Simulation summary

Compound & Space group & Functional & Calculated Eg (direct) [eV] \\
\hline
orthorhombic CaLu2O4 & Pnma, orthorhombic & DFT (r2SCAN) & 4.04 \\